We ran HISS on a •C≡Si_3 centre near the polar-face 4H-SiC/SiO2 interface (0.8 Å into the 4H-SiC from interface 2, the C face, (000-1), of 4H-SiC against SiO2, total charge +1, reaction: among the atoms of C-H + H on an anion, a step that breaks O-H and forms C-H) (remark: one path at one site in one model; a more direct path may be much lower; the same calculation in HSE06 missed its lab check) and found that its E_‡ relative to the neutral dangling bond, gas-phase H2 and a separate hole at the 4H-SiC VBM is -1.63 eV.